DFT results

Within r²SCAN, SnPdRuSc (space group F-43m) is found to have a N(E_F) of 0.74 per eV per atom.
Sr6Bi2NSe (space group P21/c) was studied in r²SCAN+rVV10, where its N(E_F) equals 0.48 per eV per atom.
AgPt4La2P3 (space group P-4m2) was studied in r²SCAN, where its N(E_F) equals 0.50 per eV per atom.
IrRh2Mg (space group Imm2) was studied in r²SCAN, where its N(E_F) equals 0.56 per eV per atom.
Cu4Au11Zn9 (space group Cmmm) was studied in r²SCAN, where its N(E_F) equals 0.25 per eV per atom.
Within r²SCAN, quadruple perovskite Ru4Cu3SrO12 is found to have a N(E_F) of 0.31 per eV per atom.
LaIr4Si2 (space group P42/mnm) was studied in r²SCAN, where its N(E_F) equals 0.46 per eV per atom.
In12GeBi3 (space group P4/mmm) was studied in r²SCAN, where its N(E_F) equals 0.49 per eV per atom.
PtTi2P2 (space group P6_3/mmc) was studied in r²SCAN, where its N(E_F) equals 0.37 per eV per atom.
Al3Cu10 (space group P6_3/m) was studied in r²SCAN, where its N(E_F) equals 0.31 per eV per atom.
V2FeRh (space group P4/mmm) was studied in r²SCAN, where its N(E_F) equals 0.90 per eV per atom.
Ti3Te (space group Pm-3m) was studied in r²SCAN, where its N(E_F) equals 0.87 per eV per atom.